Calculated properties

According to rev-vdW-DF2, the band of the O-H stretch of hydrogen-bonded OH bonded to Hf (one mode per cell) at the reacting site before the step O-Hf(C5H5)(NMe2)(OH)* + H2O → O-Hf(C5H5)(OH)2* + HNMe2 (earlier: HfCp(NMe2)3 binds at O-H and loses NMe2 as HNMe2, then H2O replaces the grafted group's NMe2 with OH, releasing HNMe2) on hydroxylated (101) face of α-cristobalite SiO2 with 4.9 OH nm⁻² present as single silanols (1.6 nm² per periodic cell) (remark: such values missed their lab check in r2SCAN+rVV10) has a harmonic vibrational frequency of 3525 cm^-1. According to r2SCAN+rVV10, the band of the Si-H stretch of SiH bonded to three Si (the lower in wavenumber of 2 such; one mode per cell) at the reacting site after the step SiH3CH3(g) → SiH3* + CH3* (at two bonded surface atoms (bare Si and bare Si)) on otherwise H-covered Si(110) (1.3 nm² cell) (remark: the product may have lower forms) has a harmonic vibrational frequency of 2141 cm^-1, an anharmonic vibrational frequency in the Morse approximation of 2061 cm^-1 and a harmonic frequency of the deuterated isotopologue (D replacing H) of 1539 cm^-1. At the r2SCAN+rVV10 level, a gain peak (mostly the antisymmetric C-H stretch of CH3 bonded to Si) in the infrared difference spectrum (after less before, reacting groups only, field normal to the surface, 20 cm-1 line width) of the step N-H* + SiMe3(NMe2) → N-SiMe3* + HNMe2 on aminated monoclinic HfO2(001) with 3.8 bridging NH2 and 3.8 bridging OH per square nanometre (1.1 nm² per periodic cell) (remark: such values missed their lab check in r2SCAN+rVV10; the product may have lower forms) shows a harmonic vibrational frequency of 3082 cm^-1. According to HSE06 at r2SCAN's lattice, the (B_Ga–Mg_Ga) defect complex in GaN (charge 0, C1 symmetry, local vibrational mode: the 2nd highest of 9) has a harmonic frequency of 910 cm^-1. According to PBEsol, the band of the antisymmetric N-H stretch of NH2 bonded to two Mo (one mode per cell) at the reacting site before the step NH2* → NH* + H* (earlier: NH2 is adsorbed alone) on Mo(110) with no preadsorbed species (1.1 nm² per periodic cell) (remark: such values missed their lab check in r2SCAN+rVV10) has a harmonic vibrational frequency of 3410 cm^-1.